Calculated properties

Compound  Case  Functional  Ga-C interatomic distance before bond rupture [Å]
otherwise clean GaP(110) surface  reaction Ga(CH3)2* → GaCH3* + CH3(g) (desorption of a radical) at a surface P atom, 1.25 nm² cell  r2SCAN+rVV10  1.96